Computed values

monoclinic ZrO2 [P21/c], Cl on O's site next to Ga on Zr's site, charge -1, spin 1/2, on the O site with 3 Zr at a mean 2.09 Å, about C1 symmetry, nucleus: Zr with 7 O at 2.07 to 2.27 Å, 3.18 Å from the atom with the most spin / hybrid DFT (HSE06) (remark: not checked against measurements; this charge is never the stable one) / ⁹¹Zr nuclear quadrupole coupling constant (NQCC) -11.8 MHz / asymmetry of the EFG tensor 0.52
HfZrO4 [Pc], Al on Zr's site next to Y on Hf's site, polar orthorhombic phase, Hf and Zr in alternate (001) planes, charge -1, spin 1/2, about C1 symmetry, nucleus: Zr with 7 O at 2.02 to 2.40 Å, 2.4 Å from the atom with the most spin / PBEsol on HSE06 geometries (remark: this charge is never the stable one) / ⁹¹Zr nuclear quadrupole coupling constant (NQCC) -31.8 MHz / spin density integrated over the atom's Voronoi cell -0.009 electrons